Computed values

## full-Heusler Co₂VSi
r2SCAN results
magnetization M: 0.75 μ_B/atom

## rhombohedral Nb₅Al₂C₃ (space group R3̄m, #166)
r2SCAN results
magnetization M: 0.00 μ_B/atom

## orthorhombic Y₄ZnGa₃ (space group Imm2, #44)
r2SCAN results
magnetization M: 0.11 μ_B/atom

## langasite-type Ba₃Fe₃SbSi₂O₁₄
r2SCAN+U results
remark: the magnetic order is undecided
magnetization M: 0.22 μ_B/atom

## orthorhombic Lu₂Se₂S (space group Immm, #71)
HSE06+D3 results
magnetization M: 0.00 μ_B/atom

## orthorhombic Y₃InO₆ (space group Cmc2₁, #36)
r2SCAN results
magnetization M: 0.00 μ_B/atom

## trigonal Mg₇Ag₂ (space group P3̄m1, #164)
r2SCAN results
magnetization M: 0.00 μ_B/atom

## Fe7Si4O16 (space group P21/c)
r2SCAN+U results
magnetization M: 0.00 μ_B/atom